Simulation summary

When a Pb_Ga center in CoGaSn in F4̄3m, cubic (1 in 8) is calculated with DFT-HSE06, the DOS within ~0.4 eV of E_F is 0.480 states/eV per atom.
We ran DFT-r2SCAN on CdAl₄AsP₃S in Pm, monoclinic and found that its formation enthalpy is -0.73 eV per atom.
When Ti₄InSbN₂ in P6̄m2, hexagonal is calculated with MACE-MPA-0 (machine-learned potential), the C44 is 77.06 GPa, the isotropic Poisson ratio (VRH) is 0.277, the isotropic aggregate V_P is 6.314 km s⁻¹, the transverse elastic wave velocity in the polycrystal is 3.507 km s⁻¹ and the Debye temperature (elastic) is 476.8 K.
When a (100) slab of Cs₂SnCl₄Br₂ in I4/mmm, tetragonal (11.3 Å film) is calculated with DFT-HSE06, the computed direct band gap is 3.610 eV.
We ran DFT-PBEsol on an Ag_Ti center (site 5 of 5) in Zr₃Ti₅Si₈ in Pm, monoclinic (10% Ag) and found that its DOS within ~0.4 eV of E_F is 0.438 states/eV per atom.
When ThCd2 (P6/mmm) is measured, a = 5.005, c = 3.514 Å (AlB2 type). When ThCd₂ in P6/mmm, hexagonal is calculated with DFT-r2SCAN, the unit-cell edge length a is 5.062 Å and the length of lattice vector c is 3.437 Å.
When Ba₂Cu₃Se₂O₂ in I4/mmm, tetragonal is calculated with DFT-r2SCAN, the atomic volume is 18.5 Å³ per atom.
When the (110) surface of Y5Zn in P4/mmm (5.0 Å film) is calculated with DFT-r2SCAN, the DOS within ~0.2 eV of E_F is 1.928 states/eV per atom.
When a neutral Mg_Cd center in MgCd₂SnO₄ in Amm2, orthorhombic (32-atom cell, from the pure elements) is calculated with PBEsol+D3(BJ) (remark: doubtful: it includes the strain energy of another functional's geometry), the formation energy E_f is -3.05 eV.
When a (110) slab of PdCu₂Al in F4̄3m, cubic (4.2 Å film) is calculated with DFT-PBEsol, the WF is 4.81 eV.
We ran DFT-r2SCAN on Rb2CaSn in Cmcm and found that its formation enthalpy is -0.16 eV per atom.
When B2 CoGa in Pm3̄m, cubic is calculated with WC, the DOS within ~0.4 eV of E_F is 0.621 states/eV per atom.
When a neutral V_Al center in Mg₄AlNbO₈ in F4̄3m, cubic (56-atom cell) is calculated with r²SCAN+rVV10, the net μ_spin per cell is 3 μ_B and the highest spin moment of any atom is 0.610 μ_B.
When Mo₂WPt₆Cu₂Ni in Amm2, orthorhombic is calculated with MACE-MPA-0 (machine-learned potential), the incompressibility is 217 GPa.
We ran DFT-r2SCAN on MnAgAl₂ in P4/mmm, tetragonal and found that its atomic volume is 14.9 Å³ per atom.
We ran DFT-HSE06 on Ca₃MgSO₃ in Amm2, orthorhombic and found that its computed E_g is 4.27 eV.
We ran DFT-PBEsol on a (0001) film of Rh₂Pd₃ (about 11 Å thick ({111} on the underlying cubic axes)) and found that its WF is 5.42 eV.
When a neutral Pd-on-Ga antisite in Pd4Cu3Ga in I4/mmm (32-atom cell, from the pure elements) is calculated with DFT-r2SCAN, the formation energy E_f is 1.98 eV.
We ran DD-PBE0 on CrGa₂AlO₆ in R3, rhombohedral and found that its computed widest band gap in the vicinity of the Fermi level is 5.182 eV, its computed highest occupied to lowest unoccupied eigenvalue gap is 5.182 eV and its highest spin moment of any atom is 2.592 μ_B.
We ran r²SCAN+D3(BJ) on a Li_Ag center in PtAg₂Cu₃ in Pmmm, orthorhombic (1 in 12) and found that its DOS within ~0.4 eV of E_F is 0.319 states/eV per atom.
We ran DFT-r2SCAN on V₃CrRh₂₀ in Fmm2, orthorhombic and found that its mean bond length at the V site for 12-fold coordination is 2.672 Å.
We ran TM on a (100) slab of Cs₂SnCl₂At₂ in I4/mmm, tetragonal (8.3 Å film) (remark: doubtful: it includes the strain energy of another functional's geometry) and found that its surface formation energy is 0.19 J m-2.
When a (010) slab of GdRu₂B₂ in Fddd, orthorhombic (6.7 Å film) is calculated with DFT-HSE06 (remark: doubtful: the run may have ended in a false, metastable or unconverged electronic or spin state), the WF is 4.12 eV.
When a neutral V_O center (next to 1 Co) in Sr₄HfCoO₈ in Cmmm, orthorhombic (28-atom cell) is calculated with DFT-PBEsol, the DOS within ~0.4 eV of E_F is 0.318 states/eV per atom, the spin polarization around the Fermi energy is -45.18 %, the net μ_spin per cell is 2 μ_B and the highest spin moment of any atom is 1.306 μ_B.
When an In_Sn center (site 2 of 3) in Sn₃GeS₃Se₅ in P3m1, trigonal (1 in 12) is calculated with DFT-HSE06 (remark: doubtful: it includes the strain energy of another functional's geometry), the energy of substitution is 0.55 eV.
We ran PET-OMat-S (machine-learned potential) on CrMnAl₂ in P4mm, tetragonal and found that its incompressibility is 169 GPa.
When Hf3Ti2In3 in P63/mcm is calculated with DFT-HSE06, the formation enthalpy is -0.19 eV per atom.
We ran DFT-r2SCAN on the (11-20) surface of CaZnSbH in R-3m (6.5 Å film) and found that its computed direct band gap is 1.159 eV.
When TaW₅Mo₄ in P4/mmm, tetragonal is calculated with PET-OMAD-S (machine-learned potential), the G_H is 103.2 GPa, the VRH Young's modulus is 274.5 GPa, the C11 is 424.9 GPa, the C12 is 193.8 GPa, the C13 is 192.4 GPa and the C33 is 419.5 GPa.
We ran r²SCAN+SOC on the (110) surface of Zr2NbAu in P4/mmm (4.8 Å film) and found that its WF is 3.97 eV.
When Y₂Ir₅P₂ in P4/mmm, tetragonal is calculated with DFT-r2SCAN, the unit-cell edge length a is 4.089 Å and the length of lattice vector c is 8.701 Å.
We ran DFT-r2SCAN on a Sb_Sn center (next to 1 S, 3 Se and 2 Te) in Sn₂SSe₂Te in Imm2, orthorhombic (1 in 12) and found that its DOS within ~0.4 eV of E_F is 0.173 states/eV per atom.